Crystal & Space group & Case & Method & Remark & Magnetic moment per atom [μB/atom] \\
\hline
ScTi & P-6m2, hexagonal & 3/3 superlattice & DFT (PBEsol) & - & 0.1 \\
perovskite YRuO3 & - & - & AM05 & - & 0.2 \\
MnCoIrSn & Pmmm & - & DFT (r2SCAN) & doubtful: it relaxed to a cell whose proportions differ from the given one's by over 8% & 1.3 \\
LaMn2Ga2 & I4/mmm, tetragonal & - & revTPSS & not the ground state & 1.4 \\
VCo3Al2 & P4/mmm, tetragonal & uniaxial [001] strain of +1.2% & TASK & - & 0.4 \\
VH4O2BrCl & Cm, monoclinic & - & DFT (PBEsol) & not the ground state & 0.3 \\
Mn2PtPd & P4/mmm, tetragonal & - & DFT (PBEsol) & not the ground state & 2.2 \\
CdI2-type VI2 & - & uniaxial [1-100] strain of -3% & rVV10 & - & 1.0 \\